DFT results

Within HSE06, Tl4GeTe4 [P-421c] is found to have a calculated bandgap energy of 0.7 eV.